r2SCAN meta-GGA run on IrGe₂ in No. 10 finished: bulk elastic modulus = 156 GPa
r2SCAN meta-GGA run on Li₈Al₈TiO₁₈ in No. 12 finished: bulk elastic modulus = 144 GPa
r2SCAN meta-GGA run on SrAgAsS₃ in No. 198 finished: bulk elastic modulus = 30 GPa
r2SCAN meta-GGA run on Sc₃HfSn₈ in No. 21 finished: bulk elastic modulus = 77 GPa
DFT (PBEsol) run on RbMg6(BF4)F12 in C2/m finished: bulk elastic modulus = 42 GPa
r2SCAN meta-GGA run on BaSrC₃ in No. 12 finished: bulk elastic modulus = 57 GPa
r2SCAN meta-GGA run on LaZr₂CN₂ in No. 164 finished: bulk elastic modulus = 203 GPa
r2SCAN meta-GGA run on ReAu2AlSi in P4/nmm finished: bulk elastic modulus = 184 GPa